Computed values

crystal	space group	system	theory	remark	result
SSe₂Sn₃	P3̄m1	at 1.5 GPa	PBEsol	-	lowest optical-branch frequency at the BZ center (negative for an imaginary mode) 57.59 cm-1
In3P2As	P3m1	-	GW (G0W0@PBE)	-	theoretical minimum direct energy gap 0.660 eV
PtS2	-	sheet	SCAN	without LO-TO splitting	ω_max(Γ) 345 cm-1
Ni₅Pt	Pmmm	-1% uniaxial strain along [001]	PBEsol	-	theoretical energy band gap 0.00 eV